Simulation summary

crystal	space group	theory	remark	formation energy from the elements [eV per atom]
Hf$_{3}$Se$_{6}$TaTe$_{2}$	P2/m, no. 10	HSE06 hybrid DFT	doubtful: it includes the strain energy of another functional's geometry	-1.2